elementary step Mo(acac)2* + H* → Mo(acac)* + acacH* over Mo(111), Hacac: acetylacetone (enol), acac: acetylacetonate
functional: r²SCAN+rVV10//rev-vdW-DF2
remark: this method puts whole depositions too far uphill
ΔE of reaction with adsorbates at infinite separation: 0.95 eV